Calculated properties

Crystal, Symmetry, Functional, Formation enthalpy [eV atom⁻¹]
Rb3ScCr2S6, C2/m, DFT-r2SCAN, -1.46